DFT results

freestanding Hf0.5Zr0.5O2 membrane with (101) faces and 6 cation layers, derived from the tetragonal P42/nmc polymorph, indexed on a 3.6 × 3.6 × 5.2 Å cell, Hf and Zr in alternate planes, with 2 H2O taken up on each face, doped with 2 Gd for Hf and 1 O vacancy per 45 Å² cell, dopants in the second cation layer at the face with the higher vacuum level before doping | PBEsol on r2SCAN+rVV10 geometries (remark: not checked against measurements; includes a lasting rearrangement of the host; includes a move of the O vacancy to the surface) | solution energy (taking up bixbyite Gd2O3 and giving off monoclinic HfO2) -0.443 eV per Gd